| compound | theory | remark | shortest Al_ads–Al_surf distance [Å] | minimum adsorbate–surface C–Al distance [Å] | minimum adsorbate–surface I–Al distance [Å] | length of the longest C-C bond within the adsorbed species [Å] | Al–C bond distance in the adsorbate [Å] | d_max(Al-I) within the adsorbate [Å] |
|---|---|---|---|---|---|---|---|---|
| AlCpI2 adsorbed on Al-terminated NiAl(100) | rev-vdW-DF2 | an adsorbate's ring lies on the surface, and has nearly left its metal | 2.64 | 2.03 | 2.73 | 1.57 | 2.00 | 2.80 |